According to PBEsol on r2SCAN geometries, the intrinsic stacking fault (ISF) on (111) in cubic AlAs [#216] (2% biaxial compressive strain in the plane) has a potential energy offset for electrons across the fault, cation-face side minus anion-face side of 0.033 eV.

According to PBEsol on r2SCAN geometries, the 3-layer microtwin on (111) in cubic AlN [#216] (for the two interfaces together) has a potential energy offset for electrons across the fault, cation-face side minus anion-face side of 0.477 eV.

At the PBEsol on r2SCAN geometries level, the 3-layer microtwin on (111) in cubic CdS [#216] (for the two interfaces together) shows a potential energy offset for electrons across the fault, cation-face side minus anion-face side of 0.066 eV.

At the HSE06 on r2SCAN geometries level, the intrinsic stacking fault (ISF) on (111) in cubic ZnSe [#216] (2% in-plane biaxial tension (strain)) shows a potential energy offset for electrons across the fault, cation-face side minus anion-face side of 0.036 eV.

At the LDA on r2SCAN geometries level, the extrinsic SF on (0001) in hexagonal BN [#186] shows a potential energy offset for electrons across the fault, cation-face side minus anion-face side of -0.113 eV.

At the LDA on r2SCAN geometries level, the embedded four-layer slab with hexagonal stacking on (111) in cubic ZnTe [#216] (for the two interfaces together) shows a potential energy offset for electrons across the fault, cation-face side minus anion-face side of -0.057 eV.

According to PBEsol on r2SCAN geometries, the intrinsic stacking fault (ISF) on (111) in cubic GaP [#216] (3% tensile strain normal to the plane, including the work done against the constant normal stress) has a potential energy offset for electrons across the fault, cation-face side minus anion-face side of -0.007 eV.

According to HSE06 on r2SCAN geometries, the (0001) SF with the Zhdanov sequence (4,2) in hexagonal SiC [#186] (polytype 4H (Ramsdell), Zhdanov stacking sequence running towards the Si face) has a potential energy offset for electrons across the fault, cation-face side minus anion-face side of -0.130 eV.

At the HSE06 on r2SCAN geometries level, the (111) CTB in cubic CdTe [#216] (ortho-twin) shows a potential energy offset for electrons across the fault, cation-face side minus anion-face side of 0.008 eV.

At the LDA on r2SCAN geometries level, the intrinsic stacking fault (ISF) on (111) in cubic InSb [#216] shows a potential energy offset for electrons across the fault, cation-face side minus anion-face side of -0.007 eV.

According to HSE06 on r2SCAN geometries, the I1 stacking fault on (0001) in InP [P63mc] has a potential energy offset for electrons across the fault, cation-face side minus anion-face side of -0.019 eV.

At the LDA on r2SCAN geometries level, the (0001) I1 intrinsic stacking fault in hexagonal CdSe [#186] shows a potential energy offset for electrons across the fault, cation-face side minus anion-face side of -0.019 eV.

At the PBEsol on r2SCAN geometries level, the intrinsic stacking fault on (111) in ZnS [F-43m] (under 2% compressive biaxial strain in the plane) shows a potential energy offset for electrons across the fault, cation-face side minus anion-face side of -0.002 eV.

At the HSE06 on r2SCAN geometries level, the (0001) intrinsic stacking fault with ...ABABCACA... stacking in hexagonal ZnO [#186] (2% in-plane biaxial tension (strain)) shows a potential energy offset for electrons across the fault, cation-face side minus anion-face side of -0.312 eV.

At the PBEsol on r2SCAN geometries level, the extrinsic SF on (111) in cubic GaN [#216] shows a potential energy offset for electrons across the fault, cation-face side minus anion-face side of 0.164 eV.

According to PBEsol on r2SCAN geometries, the (111) CTB in cubic GaSb [#216] (ortho-twin, ε_⊥ = −3%, work term at constant σ_⊥ included) has a potential energy offset for electrons across the fault, cation-face side minus anion-face side of -0.005 eV.

According to LDA on r2SCAN geometries, the intrinsic stacking fault on (111) in GaAs [F-43m] (under 3% tensile strain along the plane's normal, counting the work against that constant stress) has a potential energy offset for electrons across the fault, cation-face side minus anion-face side of -0.008 eV.

According to HSE06 on r2SCAN geometries, the extrinsic SF on (111) in cubic InAs [#216] (remark: the cell has little or no gap) has a potential energy offset for electrons across the fault, cation-face side minus anion-face side of 0.027 eV.

According to LDA on r2SCAN geometries, the extrinsic SF on (111) in cubic BAs [#216] has a potential energy offset for electrons across the fault, cation-face side minus anion-face side of -0.057 eV.

At the HSE06 on r2SCAN geometries level, the intrinsic stacking fault (ISF) on (111) in cubic AlSb [#216] shows a potential energy offset for electrons across the fault, cation-face side minus anion-face side of 0.008 eV.

At the HSE06 on r2SCAN geometries level, the (0001) I1 intrinsic stacking fault in hexagonal InN [#186] shows a potential energy offset for electrons across the fault, cation-face side minus anion-face side of -0.118 eV.